| Crystal | Space group | System | Functional | Mean electron mass [electron masses] |
|---|---|---|---|---|
| NaBiCl4 | - | two-dimensional (2D) nanosheet | GGA-PBE | 0.60 |
| TaNb3N4 | Pmm2 | - | GGA-PBEsol | 0.47 |
| HfSe2 | - | two-dimensional (2D) nanosheet | GGA-PBEsol | 0.30 |
| orthorhombic ZnSiN2 | Pna2_1, #33 | (001) plane strained biaxially by +1%, remaining dimensions unchanged | r²SCAN | 0.33 |
| perovskite NaZnF3 | - | biaxially strained by -3% in the (001) plane | GGA-PBE | 0.50 |
| HfCl4 | P2/c, #13 | -3% [001] uniaxial strain, lateral dimensions fixed | PBE+D3(BJ) | 2.25 |
| Li8PbO6 | R-3, #148 | shear strain of +2.25% between the [1-100] and [0001] directions | PBE+D3 | 0.68 |
| TiSiO4 | Pnc2, #30 | - | r²SCAN | 2.34 |